Simulation summary

With DFT (PBEsol), we obtain for Ge3In8 (C2/m) (under biaxial strain of +2.4% in the (001) plane) (remark: doubtful) a N(E) within ~0.4 eV of EF of 0.457 states/eV per atom and a strain energy per atom of 6.107 meV/atom.
With DFT (r2SCAN), we obtain for Ba3O3S4V2 (P63) a N(E) within ~0.4 eV of EF of 0.172 states/eV per atom, a spin polarization ratio near the Fermi energy of 99.39 % and a largest on-site spin moment of 1.863 Bohr magnetons.
With vdW-DF3-opt2, we obtain for Ag3Au5Ti4 (I4mm) (I4mm ordered phase, 60% dissimilar pairs) a N(E) within ~0.4 eV of EF of 0.452 states/eV per atom.
With DFT (r2SCAN), we obtain for AlCo3IrTi3 (C2221) a N(E) within ~0.4 eV of EF of 0.425 states/eV per atom, a spin polarization ratio near the Fermi energy of 83.04 % and a largest on-site spin moment of 1.382 Bohr magnetons.
With v2-sregTM, we obtain for SSc5Se4Si (C2/m) a N(E) within ~0.4 eV of EF of 0.247 states/eV per atom.
With HSE06+D3(BJ), we obtain for MoNbSe4 (P-3m1) a N(E) within ~0.4 eV of EF of 0.295 states/eV per atom.
With DFT (PBEsol), we obtain for Pd10TiV (C2/m) a N(E) within ~0.4 eV of EF of 0.876 states/eV per atom, a spin polarization ratio near the Fermi energy of 12.50 % and a largest on-site spin moment of 0.580 Bohr magnetons.
Calculations on InLi3Ni4Sc8 (I4/mmm) with DFT (PBEsol) yield a N(E) within ~0.4 eV of EF of 0.835 states/eV per atom.
With hybrid DFT (HSE06), we obtain for Co3PdPt2 (Amm2) ((110)-layered antiferromagnetic order) a N(E) within ~0.4 eV of EF of 0.395 states/eV per atom and a largest on-site spin moment of 2.433 Bohr magnetons.
Calculations on CeCo3Pu4 (I4/mcm) with AM05 (remark: doubtful) yield a N(E) within ~0.4 eV of EF of 3.024 states/eV per atom, a spin polarization ratio near the Fermi energy of 63.05 % and a largest on-site spin moment of 4.925 Bohr magnetons.
With HISS, we obtain for CrNbSi6Ta4 (P2/m) a N(E) within ~0.4 eV of EF of 0.360 states/eV per atom, a spin polarization ratio near the Fermi energy of 4.15 % and a largest on-site spin moment of 3.443 Bohr magnetons.
Calculations on ZrFe4Al8 (I4/mmm) (at 5 GPa) with hybrid DFT (HSE06) yield a N(E) within ~0.4 eV of EF of 0.328 states/eV per atom, a spin polarization ratio near the Fermi energy of -21.47 % and a largest on-site spin moment of 2.510 Bohr magnetons.
Calculations on As2CuSrZn (F222) (F222 ordered phase) with DFT (PBEsol) yield a N(E) within ~0.4 eV of EF of 0.341 states/eV per atom and an E − E(I-4m2 ordering) of -0.200 meV/atom.
With DFT (PBEsol), we obtain for Co3Ga2Mn (P-3m1) (P = 1.5 GPa) a N(E) within ~0.4 eV of EF of 0.658 states/eV per atom, a spin polarization ratio near the Fermi energy of 41.58 % and a largest on-site spin moment of 2.681 Bohr magnetons.
Calculations on ordered Ba0.5Sr0.5RuRh2In4 (P2/m) with DFT (r2SCAN) yield a N(E) within ~0.4 eV of EF of 0.554 states/eV per atom.
Calculations on ordered Hf3Co2Si1.5Ge1.5 (Amm2) with BEEF-vdW yield a N(E) within ~0.4 eV of EF of 0.734 states/eV per atom.